Calculated properties

Calculations on an O atom (bonded to 1 In and 2 Ga; 3.00 Å from the defect) at an O vacancy (charge 0; the missing O was bonded to 2 Ga and 1 Zn; nearest metals Ga at 1.5 Å, Ga at 1.6 Å, Zn at 1.9 Å, Ga at 3.5 Å and Zn at 3.5 Å) in amorphous multicomponent oxide with In, Ga and Zn cations in a mole ratio of 1:3:2 with LAK on r²SCAN geometries (remark: such values missed their lab check; a learned potential made the glass) yield a ¹⁷O C_Q of 5.22 MHz.